Simulation summary

Crystal & Symmetry & Functional & Result \\
\hline
orthorhombic NbMnBa$_{2}$O$_{6}$ & Pnma & r2SCAN+U & hole mass (along a) 0.98 m_e; hole mass (along c) 1.2 m_e; hole mass (along b) 1.5 m_e \\
trigonal VSnRbCl$_{6}$ & P312 & r2SCAN+U+rVV10 & hole mass (in the ab plane) 1.7 m_e; hole mass (along c) 12 m_e \\
monoclinic MnMgNa$_{2}$F$_{6}$ & P2$_{1}$/c & r2SCAN+U & hole mass (along b) 14 m_e \\
brownmillerite In$_{2}$Sr$_{2}$O$_{5}$ & Ima2 & r2SCAN meta-GGA & hole mass (along c) 0.41 m_e; hole mass (along b) 0.67 m_e \\
TlBaBr3 & Cmcm & r2SCAN+rVV10 & hole mass (along a) 1.6 m_e; hole mass (along c) 2.4 m_e; hole mass (along b) 2.5 m_e \\
NaAl(PO4)F & C2/c & r2SCAN meta-GGA & hole mass (at 12° from the normal to the bc plane) 2.2 m_e; hole mass (along b) 3.7 m_e; hole mass (at 12° from c) 9.8 m_e \\
triclinic C$_{8}$H$_{5}$CuN$_{7}$O$_{2}$ & P$\bar{1}$ & r2SCAN+rVV10 & hole mass (at 2° from a) 10 m_e \\
NaTl2YCl6 & R-3 & r2SCAN+rVV10 & hole mass (in the ab plane) 3.6 m_e; hole mass (along c) 3.0 m_e \\
Ba3Ga2As4 & C2/c & r2SCAN+rVV10 & hole mass (at 12° from the normal to the ab plane) 0.17 m_e; hole mass (along b) 1.2 m_e; hole mass (at 12° from a) 1.9 m_e \\
monoclinic TaCrBa$_{2}$Se$_{6}$ & C2/m & r2SCAN+rVV10 & hole mass (along b) 0.27 m_e; hole mass (at 3° from [10−1]) 1.0 m_e; hole mass (along [101]) 3.0 m_e \\
Tl2AgTaS4 & P21/c & r2SCAN+rVV10 & hole mass (at 7° from c) 0.44 m_e; hole mass (at 7° from the normal to the bc plane) 2.2 m_e; hole mass (along b) 3.1 m_e \\
rhombohedral Np$_{3}$BiRb$_{4}$Te$_{8}$ & R$\bar{3}$m & r2SCAN+rVV10 & hole mass (in the ab plane) 0.54 m_e; hole mass (along c) 8.9 m_e \\
orthorhombic Li$_{2}$FrH$_{3}$ & Cmcm & r2SCAN meta-GGA & hole mass (along c) 2.4 m_e; hole mass (along a) 3.0 m_e; hole mass (along b) 3.5 m_e \\
tetragonal MgKCl$_{2}$F & P4/mmm & r2SCAN meta-GGA & hole mass (in the ab plane) 1.3 m_e; hole mass (along c) 3.0 m_e \\
In3Sc2TmSe6 & C2/m, no. 12 & r2SCAN+rVV10 & hole mass (normal to the ab plane) 0.11 m_e; hole mass (along a) 0.41 m_e; hole mass (along b) 0.42 m_e \\
orthorhombic PN$_{4}$H$_{8}$Cl & Pbcn & r2SCAN+rVV10 & hole mass (along b) 5.4 m_e; hole mass (along c) 6.2 m_e; hole mass (along a) 15 m_e \\
monoclinic Na$_{3}$AgC$_{2}$O$_{6}$ & C2/m & r2SCAN meta-GGA & hole mass (along b) 0.63 m_e; hole mass (along c) 6.9 m_e \\
triclinic Mn$_{6}$O$_{5}$F$_{7}$ & P1 & r2SCAN+U & hole mass (at 6° from [110]) 1.4 m_e; hole mass (at 5° from [1−10]) 7.1 m_e \\
hexagonal Al$_{3}$YC$_{3}$ & P6$_{3}$/mmc & r2SCAN meta-GGA & hole mass (in the ab plane) 1.0 m_e; hole mass (along c) 0.16 m_e \\
orthorhombic SrAgRb$_{2}$Cl$_{5}$ & Cmc2$_{1}$ & r2SCAN+rVV10 & hole mass (along a) 1.3 m_e; hole mass (along c) 3.6 m_e \\
trigonal Cs$_{6}$Po$_{2}$O & P$\bar{3}$m1 & r2SCAN+rVV10 & hole mass (in the ab plane) 7.5 m_e; hole mass (along c) 7.3 m_e \\
rhombohedral Al$_{4}$CdP$_{4}$Se & R3m & r2SCAN meta-GGA & hole mass (in the ab plane) 0.81 m_e; hole mass (along c) 14 m_e \\
monoclinic BiN$_{2}$F$_{3}$ & P2$_{1}$/m & r2SCAN+rVV10 & hole mass (along a) 2.0 m_e; hole mass (along b) 2.4 m_e \\
trigonal NpAg$_{2}$Se$_{3}$ & P31m & r2SCAN+rVV10 & hole mass (in the ab plane) 9.3 m_e; hole mass (along c) 1.9 m_e \\